## 4H-carbon
MACE-MPA-0 (machine-learned potential) results
elastic stiffness constant C44: 356.7 GPa
Hill-averaged Poisson ratio: 0.107
theoretical Vickers hardness (H_v, empirical model): 63.06 GPa
polycrystalline longitudinal sound velocity: 16.56 km/s
polycrystalline shear wave velocity: 10.99 km/s
Debye temperature from elastic constants: 1996 K
lab value: C (cubic, Fd-3m): transverse speed of sound = 12.31 km/s (298 K, quasi-isotropic); C (diamond, Fd-3m): Poisson's ratio = 0.07 (indenter), Vickers hardness = 100 GPa (nominal value), longitudinal speed of sound = 18500 m/s, Debye temperature = 1840 K (measured at about half the Debye temperature)

## Ba₂BiTaO₆ (R3̄)
RPBE results
ΔH_f: -2.37 eV atom⁻¹

## SnSi₇ (Cm)
GFN1-xTB (tight binding) results
mean atomic volume: 23.0 Å3/atom

## Zr₂CN (P4/mmm), +2.25% uniaxial strain parallel to [100]
PET-MAD-S 1.6 (machine-learned potential) results
lowest zone-center optical phonon frequency (negative if imaginary): 186.8 cm-1